{"formula": "tetragonal GdOBr", "sg": "P4/nmm", "case": "v_Gd⁰ center, Gd-rich conditions", "xc": "r²SCAN+rVV10", "unrelaxed defect formation energy [eV]": 14.41, "total magnetic moment change ΔM [μB]": 6}
{"formula": "rhombohedral Ni6ZnAl8 (10-11)", "sg": "R-3", "case": "outermost layer half a plane of Zn, subsurface Ni", "xc": "r2SCAN", "change in distance of the outermost Zn atoms from the slab midplane on relaxation [Å]": -0.16}